splitting of Ir(CH₂CHCH₂)(CO)* into co-products Ir(CO)* and CH₂CHCH₂* on the (100) face of iridium
functional: optB88-vdW//rev-vdW-DF2
remark: the same calculation in rev-vdW-DF2 missed its lab check
activation barrier from the adsorbed reactant: 0.31 eV

a-InGaO (In:Ga = 2:1), O atom (neighbours Ga at 1.86 Å (which has 4 O), Ga at 2.08 Å (4 O), In at 2.13 Å (5 O), In at 2.47 Å (6 O); 2.46 Å from the defect) at an O vacancy (charge 0; the missing O was bonded to 1 In and 2 Ga; nearest metals In at 1.8 Å, Ga at 1.8 Å, Ga at 2.7 Å, Ga at 3.0 Å and In at 3.6 Å), broadening = 1 eV, energy calibrated to expt. ZnO peak
functional: LAK with a full core hole on r²SCAN geometries
remark: such values missed their lab check; a learned potential made the glass; the structure isn't a minimum in HSE06; it may ionize in a larger cell
onset of the O K-edge absorption (where the cross-section reaches 0.25 Mb): 531.47 eV
centroid of the O K-edge absorption (over 528 to 548 eV): 538.40 eV
peak energy of the O K-edge absorption (1st of 3 peaks): 533.4 eV
peak energy of the O K-edge absorption (2nd of 3 peaks): 535.7 eV
peak energy of the O K-edge absorption (3rd of 3 peaks): 538.2 eV

bixbyite Y₂O₃, Al-on-Y substitution next to a N-on-O substitution, charge 0, spin 1/2, on the Y site with 6 O at a mean 2.28 Å, about C1 symmetry, nucleus: O with 4 Y at 2.22 to 2.31 Å, 4.69 Å from the atom with the most spin
functional: r²SCAN on HSE06 geometries
net spin on the atom (in its Voronoi cell): 0.009 electrons

TiN (Fm-3m), close-packed step with a square microfacet (A-step) on the Ti termination of the (111) surface, step one layer high on vicinal (223) (terraces 12.0 Å), unreconstructed, termination second lowest in PBEsol energy at midway chemical potentials, lowest-coordinated atom Ti with 3 neighbours, 0.33 more N atoms per period than bulk and terraces
functional: r²SCAN+rVV10 on rescaled PBEsol geometries
remark: this method missed its lab check; run without spin, though a magnetic state lies lower; the unreconstructed terrace may be unstable against steps
step formation energy per period (chemical potentials midway between the pure elements' limits): -429 meV
step formation energy per length (chemical potentials midway between the pure elements' limits): -143.4 meV/Å
step formation energy per period (Ti-rich, at pure Ti's chemical potential): 252 meV
step formation energy per period (N-rich, at pure N's chemical potential): -1111 meV

bare InP (110) substrate, O atom (bonded to H and C, and to In of the surface) of intact adsorbed iPrOH, surface coverage 0.68 nm⁻²
functional: PBEsol ΔSCF on r²SCAN+rVV10 geometries
remark: not checked against measurements
core-level O 1s binding-energy shift (relative to O bonded to H and C in gaseous iPrOH): -0.76 eV

the reaction AlH3(N(CH3)3)* → AlH2(N(CH3)3)* + H* on Al-terminated θ-CuAl2(001) precovered with 0.5 iPr-amd per nm², 1.83 nm² cell, iPr-amd: N,N'-diisopropylacetamidinate
functional: rev-vdW-DF2
Al-H distance in the transition state (breaking bond): 2.83 Å
magnitude of the transition state's imaginary frequency (rigid slab): 307 cm-1
net Bader charge on the adsorbate in the transition state: -1.10 e
zero-point correction to the forward barrier: -0.10 eV

ordered Mg₀.₅Zn₀.₅Se (P-4m2), Zr-on-Zn substitution, ordered phase of the alloy
functional: r²SCAN+rVV10 with HSE06 band edges
zero phonon line (hole capture at charge +1): 1.58 eV
relaxation energy (hole capture at charge +1): 0.37 eV
mean phonon energy (hole capture at charge +1): 28 meV
lower bound on the Huang Rhys factor (hole capture at charge +1): 13.2
classical barrier to nonradiative capture (hole capture at charge +1): 0.98 eV
emission width at 300 K (hole capture at charge +1): 0.34 eV

amorphous Ga-Zn oxide (Ga:Zn = 1:1), O atom (bonded to 1 Ga and 2 Zn; 2.95 Å from the defect) at an O vacancy (charge 0; the missing O was bonded to 1 Ga and 2 Zn; nearest metals Ga at 1.5 Å, Zn at 1.6 Å, Zn at 1.7 Å, Zn at 3.5 Å and Zn at 3.6 Å)
functional: LAK on r²SCAN geometries
remark: such values missed their lab check; a learned potential made the glass
quadrupole coupling C_Q of ¹⁷O: 5.01 MHz

surface-hydroxylated α-Al₂O₃(0001) with bridge-bonded OH at an areal density of 15.3 nm⁻², band of the bend of CH bonded to two C and Ru (the 4th highest in wavenumber of 5 such; 2 modes per cell) at the reacting site after the step O-H* + RuCp2 → O-Ru(C5H5)* + CpH, in-plane cell area of 1.4 nm²
functional: DFT (PBEsol)
remark: not checked against measurements; the product may have lower forms; rough, from few k-points
infrared intensity (per cell, summed over both in-plane directions): 100 km/mol

hydroxylated (-111) surface of monoclinic HfO₂ with 2.3 terminal OH/nm² and 2.3 bridging OH/nm², band of the symmetric C-H stretch of CH3 bonded to S (one mode per cell) at the reacting site after the step OH* + MeSO3H → O3SMe* + H2O, in-plane cell area of 1.3 nm²
functional: r²SCAN+rVV10
remark: not checked against measurements; the product may have lower forms
infrared intensity (per cell, field normal to the surface): 0.0 km/mol

α-AlF₃(01-12) with one extra AlF₃ formula unit, ligand transfer F* + SnCl4 → Cl* + SnFCl3, which hands Cl to the added Al atom (originally bonded to 5 F), surface area of 1.92 nm² per cell
functional: r²SCAN+rVV10
remark: this method missed its lab check on barriers; a lower path may exist
activation barrier (from the adsorbed state): 1.97 eV
transition-state energy (relative to the separated reactants): 0.44 eV
reverse barrier (from the adsorbed products): 1.85 eV
overall barrier (largest rise from any state to a later one, desorption included): 2.16 eV

(0001)-oriented wurtzite Al₀.₆₇Sc₀.₃₃N between shorted (111)-oriented platinum electrodes, film 8 cation layers thick, zigzag-chain ordering of the rarer cation, fcc Pt coherently strained to the film, abrupt monodomain model, full Sc substitution of the outermost cation plane at the top interface, P pointing toward the bottom interface
functional: spin-polarized r²SCAN+rVV10 on geometries relaxed without spin
remark: the same calculation in HSE06 missed its lab check
electron barrier (interface that the polarization points away from): 2.29 eV
electron barrier (interface that the polarization points toward): 2.11 eV
hole barrier (interface that the polarization points away from): 0.87 eV
hole barrier (interface that the polarization points toward): 1.05 eV

reaction Ni(tmeda)Cl2* + Al(N(CH3)2)2* → Ni(tmeda)Cl* + Al(N(CH3)2)2Cl* on Al-terminated NiAl(100), tmeda: tetramethylethylenediamine
functional: optB88-vdW//rev-vdW-DF2
remark: the same calculation in rev-vdW-DF2 missed its lab check; the barrier may be far too high, as the path may not begin at the reactant's lowest pose
activation barrier from the separately adsorbed reactants: 1.23 eV

TiN(001)/m-ZrO₂(010)/TiN(001) stack, Ti atom (bonded to 5 N at 2.05 to 2.16 Å; 2.1 Å from the defect's centre; in the electrode's outer plane) at an O vacancy (2.0 Å into the monoclinic ZrO2(010) from the electrode's outer plane) in a stack
functional: r²SCAN ΔSCF
remark: atoms' shifts narrowly missed their lab check; one small model of the interface; the stack has a lower, rebuilt form; the stack's own moments are left out
core-level Ti 2p3/2 binding energy (from the Fermi level, calibrated to one measured line): 454.82 eV
core-level Ti 2p binding-energy shift (relative to the mean line inside the electrode without the defect): -0.30 eV

H atom transfer from adsorbed CH₃N to the Al-terminated Ni₂Al₃(10-11) surface, leaving CH₂N*
functional: r²SCAN+rVV10//rev-vdW-DF2
remark: not checked against measurements
reaction energy (each species adsorbed separately): -0.03 eV

NH₂ adsorption on clean P4_2/mnm SnO₂(110), intact molecule, surface coverage 0.78 nm^-2
functional: HSE06-D3//r²SCAN+rVV10
remark: not checked against measurements; depends on the slab's thickness
adsorption energy (negative if bound): -1.63 eV